Computed values

Q: What does PET-OMat-S (machine-learned potential) give for a neutral hydrogen interstitial (H_i) in TaMoCo5Al (Amm2, No. 38) (32 atoms per supercell, pure elements as reference)?
A: The E_f is 0.15 eV.

Task: estimate the PBEsol result for cadmium at the magnesium position (Cd_Mg) in rocksaline MgMoN2 (1/8 substitution).
Answer: substitution energy E_sub 4.11 eV

Q: What does SCAN give for a neutral oxygen interstitial (O_i) in Ga4Al3As7 (C2, No. 5) (28 atoms per supercell, pure elements as reference) (remark: doubtful: it includes the strain energy of another functional's geometry)?
A: The E_f is -1.81 eV.

Q: What does PBEsol give for the (010) surface of Sc5BiSe4 (Immm, No. 71) (8.3 Å thick layer)?
A: The surface formation energy is 0.44 J m⁻².

Q: What does HSE06 give for Sr substituting for Pb in Rb2ThPbS4 (P2/m) (1 in 4)?
A: The theoretical largest E_g near the Fermi energy is 2.716 eV and the theoretical gap between the highest occupied and lowest unoccupied levels is 2.716 eV.

Task: estimate the HSE06 result for oxygen at the fluorine position (O_F) (site 1 of 3) in NiBiF5 (C2/c, No. 15) (1/20 substitution) (remark: not the ground state).
Answer: theoretical largest E_g near the Fermi energy 2.526 eV, theoretical gap between the highest occupied and lowest unoccupied levels 2.323 eV, total magnetization of the cell 9 μB and largest local magnetic moment (spin contribution) 1.855 μB

Task: estimate the SOGGA result for the (110) surface of Ag5Cu (P4/mmm) (8.1 Å film).
Answer: work function 4.33 eV

Q: What does rVV10 give for a two-dimensional (2D) nanosheet of rhodium(III) bromide (RhBr3) (C2/m, No. 12) (3 monolayers)?
A: The cleaving energy is 0.33 J m⁻².

Task: estimate the vdW-DF-cx result for the (001) surface of IrBiO4 (P21/c) (3.7 Å film).
Answer: VBM depth below vacuum 5.25 eV

Q: What does optB88-vdW give for the (110) surface of CaZnSn (F-43m, No. 216) (7.0 Å thick layer) (remark: doubtful: the gap is so narrow that the bands may be crossed or inverted)?
A: The theoretical electronic band gap is 0.09 eV.

Task: estimate the rev-vdW-DF2 result for antimony at the sulfur position (Sb_S) (5-fold site) in NpS2 (P4/nmm, No. 129) (6.25% Sb substitution).
Answer: density of states within about 0.4 eV of the Fermi energy 1.926 states/eV per atom, spin polarization ratio near the Fermi energy 81.45 %, total magnetization of the cell 26.63 μB and largest local magnetic moment (spin contribution) 3.501 μB

Task: estimate the HSE06 result for Zr3Ti2NbNi9 (Cm) (remark: doubtful: it includes the strain energy of another functional's geometry).
Answer: ΔE_f -0.22 eV atom⁻¹